First-principles data

Q: What does r²SCAN molecular dynamics give for the recoil ejection of Cl from the surface of Cl-modified Cu(110) (11.2 Cl nm⁻² added to the bare surface) (single trajectory, topmost Cl bonded to 2 Cu atoms of the slab and given 4.817 eV of kinetic energy along the outward normal, 0.72 nm² supercell, T = 0 K)?
A: The magnetization integrated over the atomic spheres of the Cl at 10.17 fs is 0.00 Bohr magnetons, the magnetization integrated over the atomic spheres of the Cl at 21.81 fs is 0.00 Bohr magnetons, the magnetization integrated over the atomic spheres of the Cl at 34.98 fs is 0.00 Bohr magnetons, the magnetization integrated over the atomic spheres of the Cl at 49.89 fs is 0.26 Bohr magnetons, the magnetization integrated over the atomic spheres of the Cl at 66.52 fs is 0.35 Bohr magnetons and the magnetization integrated over the atomic spheres of the Cl at 84.66 fs is 0.36 Bohr magnetons.